First-principles data

crystal	symmetry	case	theory	N(E) within ~0.4 eV of E_F [states/eV per atom]
L12 PdCu3	Pm-3m	Bi substituting for Pd, 1 in 8	HSE06 hybrid DFT	0.216
Au7InSn2Sb2	Fmmm	Ga substituting for Au (6-fold site), 1 in 14	rev-vdW-DF2	0.420
zirconium titanium vanadium nitride Zr2Ti3VN8	No. 8	-	DFT (PBEsol)	0.136
NbWS3Se	No. 6	-	GFN1-xTB (tight binding)	0.607